Simulation summary

Within DFT-PBE, Cd₃SSeTe (space group No. 156) is found to have a unit cell dimension a of 4.421 angstrom and a cell length c of 21.69 angstrom. Within AM05, a tantalum-for-titanium substitution in Na₂CuTiS₄ (space group No. 187) (1 in 4) (remark: doubtful: it includes the strain energy of another functional's geometry) is found to have a ΔE_sub of 0.71 eV. Within DFT-PBE, diniobium carbide(112̄0) surface (space group No. 164) (4.7 Å film) is found to have an E_surf of 2.93 J/m2. Within PBE+D3(BJ), neutral antisite sulfur on the selenium sublattice (next to 3 Nb) in WNbS₂Se₂ (space group No. 156) (24-atom cell) (remark: doubtful) is found to have a density of electronic states g(E) within roughly 0.4 eV on either side of the Fermi level of 0.382 states/eV per atom. Within DFT-PBE, a phosphorus-for-nitrogen substitution in rock-salt zirconium nitride (space group No. 225) (1 in 16) (remark: doubtful: it includes the strain energy of another functional's geometry) is found to have a ΔE_sub of 2.95 eV. Within DFT-r2SCAN, the (010) surface of PbSnS2 (space group Amm2) (10.3 Å film) is found to have an IP of 4.98 eV. Within HSEsol, a two-dimensional crystal of indium monosulfide is found to have an IP of 7.01 eV. Within DFT-PBEsol, Pb₂SSe (space group No. 31) is found to have a volume of 27.0 Å³/atom. Within DFT-r2SCAN, a two-dimensional crystal of PbSb₂Te₄ is found to have an average electron effective mass of 0.11 m_e. ZrTiC₂(010) surface (space group No. 59) (9.0 Å film) was studied in DFT-r2SCAN, where its vacuum work function equals 4.11 eV. TiNb₃Li₄ (space group No. 229) was studied in SevenNet-0 (machine-learned potential), where its ΔH_f equals 0.55 eV/atom. Within DFT-PBEsol, Al₂MnCu (space group No. 123) is found to have a density of electronic states g(E) within roughly 0.2 eV on either side of the Fermi level of 0.454 states/eV per atom, an average electron speed at the Fermi level of 4.287 10⁵ m/s, a spin polarisation of the electronic states near the Fermi level of -16.40 % and a highest spin magnetic moment among all atomic sites of 2.061 μB. tetragonal barium peroxide(001) surface (space group No. 139) (3.5 Å film) was studied in PW91, where its IP equals 3.97 eV. CdPb₃S₂Se₂ (space group No. 139) was studied in DFT-PBEsol, where its ΔH_f equals -0.50 eV/atom. The (11-20) surface of BaHgO2 (space group R-3m) (8.4 Å film) was studied in PBE0@PBE, where its conduction band minimum below the vacuum level equals 1.49 eV. Within DFT-PBEsol, Fe₃Co₂(010) surface (space group No. 69) (3.9 Å film) is found to have a net spin moment of 2.29 μ_B/atom. Within DFT-PBE, Sc₄InN₅ (space group No. 139) is found to have a softest optical mode frequency at q = 0 (negative if unstable) of 110.1 cm⁻¹. A hydrogen-for-oxygen substitution (next to 1 Ti) in tetragonal lead titanate (space group No. 99) (16.7% H) was studied in DFT-PBEsol (remark: doubtful: the moment doesn't fit the electron count, so bands are partly filled on this k-mesh), where its net spin magnetisation per cell equals 0.576 μB and its highest spin magnetic moment among all atomic sites equals 0.274 μB. Within PET-OMat-S (machine-learned potential), Si7C (space group R3) is found to have a ΔH_f of 0.27 eV/atom. MgCd₂Zn₃O₆ (space group No. 146) was studied in DFT-HSE06, where its computed band-gap energy equals 2.24 eV. tungsten diphosphide(010) surface (space group No. 36) (22.3 Å film) was studied in DFT-PBE (remark: doubtful: it includes the strain energy of another functional's geometry), where its E_surf equals 1.41 J/m2. Within PW91, CrTaC₂(101̄0) surface (space group No. 166) (4.4 Å film) is found to have a net spin moment of 0.16 μ_B/atom. Within PET-OMat-S+D3(BJ) (machine-learned potential), BiSbSTe₂ (space group No. 160) is found to have a bulk modulus of 38 GPa. Within PBE+D3(BJ), a sheet of Sn4S5Se3 (space group P3m1) (2 layers) (remark: doubtful) is found to have an IP of 6.01 eV.